Calculations on the (10-10) facet of trigonal TiMn<sub>2</sub>O<sub>6</sub> (titanium manganese oxide) in P-31m (8.3-Å-thick slab) with DFT-PBEsol (remark: not the ground state) yield a max. atomic spin moment m<sub>s</sub> of 2.355 μ_B. Calculations on monoclinic ordered Al<sub>0.5</sub>Ga<sub>0.5</sub>Se in Cm with DFT (LDA) yield a directionally averaged hole effective mass (harmonic mean) of 0.278 m_e and a ΔH<sub>mix</sub> relative to GaSe (R-3m) and AlSe (R-3m) of -14.50 meV atom⁻¹. Calculations on Hg6Zn3TeS5Se3 in Cm (far pair) with PBEsol0 yield a theoretical max. energy gap near E<sub>F</sub> of 1.175 eV and a theoretical energy of the lowest unoccupied state relative to the highest occupied state of 1.175 eV. With DFT-PBEsol, we obtain for a neutral missing Ta atom (VTa) (site 1 of 2) in hexagonal ordered Ta<sub>0.75</sub>Nb<sub>0.25</sub>Co<sub>3</sub> in P-6m2 (48 atoms/cell) a DOS near E<sub>F</sub> (about ±0.4 eV) of 1.245 states/eV per atom, a near-E<sub>F</sub> spin polarization of -6.47 %, a total spin moment m<sub>s</sub> of the cell of 7.683 μ_B and a max. atomic spin moment m<sub>s</sub> of 0.925 μ_B.